{"compound": "SSe₂", "space_group": "C2, monoclinic", "method": "GW (G0W0@r2SCAN)", "calculated least direct gap [eV]": 2.41, "quasiparticle weight at valence top": 0.75, "quasiparticle weight at conduction bottom": 0.75, "calculated band gap with spin-orbit coupling [eV]": 2.24, "calculated least direct gap with spin-orbit coupling [eV]": 2.37}
{"compound": "CaSc4Pd5", "space_group": "P4/mmm", "method": "r2SCAN", "permittivity at 633 nm (ε1)": -5.3, "permittivity at 633 nm (ε2)": 5.2}
{"compound": "Ag3Bi2SnSe6", "space_group": "C2/m", "method": "r2SCAN", "width of hyperbolic range [eV]": 0.00, "mean interband ε2 from 800 to 2500 nm": 8.0}
{"compound": "Li₂NaO₄Tc", "space_group": "I4̄2m, tetragonal", "method": "r2SCAN", "net magnetic moment [μB/atom]": 0.00}